Calculated properties

r2SCAN gives Ga3AlGe2O10 in Cm, no. 8 a ΔH_mix relative to Ga2GeO5 (Cmcm) and Al2GeO5 (Cmcm) of 5.23 meV per atom.